Calculated properties

Compound, Space group, System, Functional, Remark, Result
ZrTi3Fe2Al6, R3m, -, EAM (force field), doubtful: it relaxed to a cell whose proportions differ from the given one's by over 8%, bulk modulus K 107 GPa
La2PdZnO6, R-3, -, r2SCAN, -, elastic constant C13 116.1 GPa; elastic constant C33 245.6 GPa; elastic constant C44 62.86 GPa; Poisson's ratio (Voigt–Reuss–Hill average) 0.333; isotropic aggregate VP 5.862 km/s; transverse elastic wave velocity in the polycrystal 2.933 km/s
Hg3S2Se, P31m, -, Stillinger-Weber (force field), -, V/N 26.1 Å^3/atom
Ag3PSe4, Pmn21, -, PET-MAD-S 1.6 (machine-learned potential), -, E_f -0.17 eV per atom
AuCu2AsTe4, I-42m, -, r²SCAN+SOC, -, electronic DOS in a window of about ±0.2 eV centered on the Fermi energy 0.268 states/eV per atom
Mg2Hg4Se5S, Cm, +0.75% (100) biaxial strain, LDA, doubtful: the gap is so narrow that the bands may be crossed or inverted, computed Eg^dir 0.062 eV
Ga3PO7, R3m, -, r2SCAN, -, computed VBM–CBM gap 4.21 eV
RhNi2Al3, P-3m1, -, HSE06, -, electronic DOS in a window of about ±0.2 eV centered on the Fermi energy 0.417 states/eV per atom